Simulation summary

Within GW (G₀W₀@PBE), beta-magnesium dichloride in P-3m1 ((0001) plane strained biaxially by +1.5%) is found to have a calculated direct band gap of 7.905 eV. Experiment gives unstrained MgCl2 (R-3m) a band gap of 9.2 eV.
Within rev-vdW-DF2, SnBiSbSe4 in R3m is found to have a volume per atom of 28.0 Å³ per atom.